| crystal | case | theory | remark | result |
|---|---|---|---|---|
| SiO₂(101) (α-cristobalite, 4.9 single silanols/nm²) | band of the O-H stretch of OH bonded to Si (one mode per cell) at the reacting site before the step O-SiMe3* + MoO2Cl2 → O-MoO2Cl* + SiMe3Cl (earlier: SiMe3(NMe2) binds at O-H and loses NMe2 as HNMe2), 1.6 nm² cell | PBEsol | - | mean length of the stretching bonds 0.975 Å |
| Ir(111), with a quarter layer of O in fcc hollows (2×2) | band of the C-C stretch of CH bonded to two C, Ir and Pt (mixed with the C-C stretch of CH bonded to two C and Pt; bend of CH bonded to two C, Ir and Pt; one mode per cell) at the reacting site after the step Pt(MeCp)Me3 → C9H15Pt* + H* (Pt(MeCp)Me3 dissociates at a C-H bond of the ring's methyl), 1.0 nm² cell | PBEsol | the product may have lower forms | mean length of the stretching bonds 1.483 Å |
| Ru(0001) with 0.25 ML of O in hcp hollows, (2×2) | band of the Ru-C stretch of CH3 bonded to Ru (one mode per cell) at the reacting site after the step InMe3 → InMe2* + Me*, 1.0 nm² cell | r2SCAN+rVV10 | the product may have lower forms | mean length of the stretching bonds 2.160 Å; Cartesian force constant between the bond's two atoms (along the bond) 6.5 eV/Å² |
| β-Si₃N₄(0001) with 6.0 NH₂/nm² and 6.0 NH/nm² | band of the symmetric N-H stretch of weakly hydrogen-bonded NH2 bonded to Hf and Si (one mode per cell) at the reacting site after the step N-H* + HfCl4 → N-HfCl3* + HCl, 1.5 nm² cell | r2SCAN+rVV10 | the product may have lower forms | mean length of the stretching bonds 1.014 Å; Cartesian force constant between the bond's two atoms (along the bond) 40.5 eV/Å²; hydrogen-bond length from H to Cl or N 2.35 Å |